DFT results

nickel(II) fluoride (No. 65), Cu_Ni defect, substitution level 1/8 by HSE06 (remark: doubtful) → calculated widest DOS gap near the Fermi level EF 3.901 eV [measured: undoped NiF2 (P42/mnm): band gap = 9.0 eV]
Hf3S3Se2Te, sheet by HSE06 → calculated widest DOS gap near the Fermi level EF 0.756 eV, calculated gap between the highest occupied and lowest unoccupied levels 0.756 eV
Mg₂RaS₃ (No. 71), As_S defect (6-fold site), substitution level 1/27 by PBEsol → calculated widest DOS gap near the Fermi level EF 1.284 eV, calculated gap between the highest occupied and lowest unoccupied levels 0.167 eV
gold(III) phosphate (No. 15), Se_O defect (site 2 of 2), doped with 12.5% selenium by DSH (remark: doubtful) → calculated widest DOS gap near the Fermi level EF 3.503 eV
Cd5S3Se2 (Cm), As substituting for S (site 1 of 2), 1 in 9 by HSE06 → calculated widest DOS gap near the Fermi level EF 1.337 eV, calculated gap between the highest occupied and lowest unoccupied levels 0.000 eV
nickel selenate (No. 63), S_Se defect, substitution level 1/6 by HSE06 → calculated widest DOS gap near the Fermi level EF 4.207 eV, calculated gap between the highest occupied and lowest unoccupied levels 4.207 eV, net μ_spin per cell 12 μ_B, largest atomic spin magnetic moment 1.761 μ_B
manganese selenide (No. 129), Cl_Se defect, substitution level 1/16 by HSE06 → calculated widest DOS gap near the Fermi level EF 2.599 eV, calculated gap between the highest occupied and lowest unoccupied levels 0.000 eV [measured: undoped MnSe (NaCl type, Fm-3m): band gap = 2.5 eV]
KCN₄HO₅ (No. 9) by DD-RSH-CAM → calculated widest DOS gap near the Fermi level EF 6.756 eV, calculated gap between the highest occupied and lowest unoccupied levels 6.756 eV